Simulation summary

Mg3AuZn8 (Cm), neutral zinc-on-magnesium antisite (next to 1 Au, 3 Mg and 12 Zn), 36-atom cell, from the pure elements
functional: hybrid DFT (HSE06)
remark: doubtful: it includes the strain energy of another functional's geometry
formation enthalpy: 0.54 eV

MoRu2Ni (Imm2)
functional: DFT-PBEsol
remark: without LO-TO splitting
ω_max(Γ): 254 cm^-1

PdHgRh2O6 (Cmmm), substitutional sulfur on the oxygen site (2-fold site), 1 in 18
functional: DFT-PBEsol
ΔE_sub: 1.30 eV

Pb3Sn3SeTe5 (P2/m), substitutional bismuth on the lead site (next to 6 Te), 1 in 6
functional: LAK
remark: doubtful: it includes the strain energy of another functional's geometry
ΔE_sub: 1.51 eV

lanthanum(III) tungstate (C2/c), substitutional platinum on the tungsten site (4-fold site), 1 in 6
functional: DFT (r2SCAN)
remark: doubtful
calculated largest energy gap near the Fermi level: 1.456 eV

BaSrSb2O7 (Amm2)
functional: MACE-MPA-0 (machine-learned potential)
formation enthalpy: -2.15 eV per atom

IrPt2Ni9 (P4/mmm)
functional: GAM
N(E) within ~0.4 eV of EF: 1.365 states/eV per atom
spin polarisation in the vicinity of the Fermi level: -64.84 %
highest spin moment of any atom: 0.960 Bohr magnetons

C14 HfFe2
functional: MACE-MPA-0 (machine-learned potential)
formation enthalpy: -0.33 eV per atom

BaCaCdAs2 (Cmc21), substitutional potassium on the barium site, 1 in 6
functional: vdW-DF-C09
calculated largest energy gap near the Fermi level: 0.707 eV
calculated E_gap (HOMO-LUMO): 0.000 eV

SrCuSeF (100) surface (P4/nmm), 4.0 Å film
functional: DFT-PBEsol
ionisation energy: 3.80 eV

CdZnO2 (100) surface (Pna21), 14.7 Å film
functional: DFT-PBEsol
surface energy per unit area: 0.86 J/m^2

Rh7Pt (Fm-3m), Pd substituting for Pt, 1 in 4
functional: hybrid DFT (HSE06)
ΔE_sub: 0.49 eV

Au3Ag2Zn2 (001) surface (C2/m), 18.9 Å film
functional: hybrid DFT (HSE06)
calculated band gap Eg: 0.00 eV

germanium phosphide (R3m)
functional: DFT-PBEsol
N(E) within ~0.2 eV of EF: 0.053 states/eV per atom

Mg2BiVO6 (Cmcm), Se substituting for O (4-fold site), 1 in 24
functional: r2SCAN+D3(BJ)
ΔE_sub: 4.25 eV

SrZnF4 (C2/c), substitutional potassium on the strontium site, 1 in 4
functional: DFT-PBEsol
total magnetic moment per cell: 1 Bohr magnetons
highest spin moment of any atom: 0.071 Bohr magnetons